DFT results

G0W0 with spin-orbit coupling gives GaSb a theoretical band gap of 0.57 eV. Experimentally, it has a band gap of 0.7 eV (ZnS type, 298 K).

r²SCAN predicts that the (110) surface of MgP2 in C2/c has a surface energy of 0.73 J/m².

r²SCAN gives Zr<sub>3</sub>Sr<sub>4</sub>O<sub>10</sub> in Pbca a magnetic moment of 0.00 μB per atom.

r²SCAN gives OsTe<sub>2</sub> in Pnnm a density of 10.61 g/cm³, an energy above competing phases of -146 meV/atom and a cohesive energy of 4.37 eV/atom.

r²SCAN gives Nb5GaSb2 in I4/mcm a volume of 18.3 Å³ per atom.

r²SCAN predicts that Pu<sub>2</sub>Si<sub>3</sub> in Cmcm has a volume of 20.2 Å³ per atom.

r²SCAN gives the (311) surface of rock-salt PbTe in Fm-3m a surface energy of 0.28 J/m².

r²SCAN+rVV10 gives EuCaN<sub>2</sub> in C2/m a bulk modulus of 71 GPa.